The reaction O-BCl2* + H2O + H2O → O-BCl(OH)* + HCl + H2O (co-reactant's ligand exchange; following O-H* + BCl3 → O-BCl2* + HCl; the grafted B is bonded to one O of the surface) on hydroxylated α-cristobalite SiO2(101) with 4.9 single silanols per nm² (1.63 nm² cell) was studied in transition-state theory on ωB97M-V//r2SCAN+rVV10 with a CCSD(T) cluster correction (remark: r2SCAN+rVV10 missed its lab check on barriers; the products lie above the transition state), where its log10 of the rate constant of crossing the barrier in s⁻¹ (from the adsorbed state, 100 °C) equals 8.3, its log10 of the rate constant of crossing the barrier in s⁻¹ (from the adsorbed state, 200 °C) equals 9.3, its log10 of the rate constant of crossing the barrier in s⁻¹ (from the adsorbed state, 300 °C) equals 9.9 and its log10 of the rate constant of crossing the barrier in s⁻¹ (from the adsorbed state, 400 °C) equals 10.4.